DFT results

Task: estimate the TASK on r2SCAN geometries result for orthorhombic MgZnO2 (Pmc2₁) doped with Al at 3.12% of the Zn sites, i.e. 6.6×10²⁰ Al per cm³ (ordered alloy, periodic array of neutral dopants, at the undoped r2SCAN lattice, no spin-orbit coupling) (remark: not checked against measurements).
Answer: Fermi level position above the CBM (pristine host, same electron density, compensating jellium) 0.691 eV

Task: estimate the TASK on r2SCAN geometries result for diamond (Fd-3m) with As on 3.12% of the C sites (5.5×10²¹ cm⁻³) (periodic array of neutral dopants, at the undoped r2SCAN lattice, no spin-orbit coupling) (remark: not checked against measurements).
Answer: Fermi level position above the CBM (pristine host, same electron density, compensating jellium) 0.674 eV

Task: estimate the TASK on r2SCAN geometries result for ZnSe (space group F-43m) doped with Cl to 1.4×10²¹ cm⁻³ (6.25% substitution of Se) (periodic array of neutral dopants, at the undoped r2SCAN lattice, no spin-orbit coupling) (remark: not checked against measurements).
Answer: ε_F − ε_c for rigid undoped-host bands at matched electron concentration 1.207 eV and D(E_F) for rigid bands of the pure host at matched electron density 6.3e+21 per eV per cm³

Task: estimate the TASK on r2SCAN geometries result for cubic SrTiO3 (Pm-3m) doped with H on 2.08% of the O sites (1.0×10²¹ cm⁻³) (periodic array of neutral dopants, at the undoped r2SCAN lattice, no spin-orbit coupling) (remark: not checked against measurements).
Answer: Fermi level position above the CBM (pristine host, same electron density, compensating jellium) 0.140 eV